First-principles data

pristine W(110), surface W atom (bonded to 10 W, and to O of the adsorbate; 0.1 Å above the adsorbate-free surface's top heavy atom; one of 2 alike) beside intact adsorbed tricarbonyl(2,3-dimethylbutadiene)ruthenium, 0.88 nm⁻² coverage; RPBE ΔSCF on r2SCAN+rVV10 geometries (remark: its lab check passed, but had no case like this; at best metastable, as a reacted form is lower); core-level W 4f7/2 binding energy (from the Fermi level, calibrated to one measured line) 31.35 eV; core-level W 4f7/2 binding-energy shift (relative to the substrate's own line) -0.04 eV